{"compound": "LiMgPdSb", "space_group": "F-43m", "method": "r²SCAN", "volume-specific absorption cross-section σ_abs/V of a small sphere in H₂O (400–700 nm) [μm²/μm³]": 7.0, "volume-specific absorption cross-section σ_abs/V of a small sphere in H₂O (700–1350 nm) [μm²/μm³]": 3.5}
{"compound": "LaMg14Al", "space_group": "Amm2", "method": "r²SCAN", "volume-specific absorption cross-section σ_abs/V of a small sphere in H₂O (400–700 nm) [μm²/μm³]": 8.6, "volume-specific absorption cross-section σ_abs/V of a small sphere in H₂O (700–1350 nm) [μm²/μm³]": 2.0}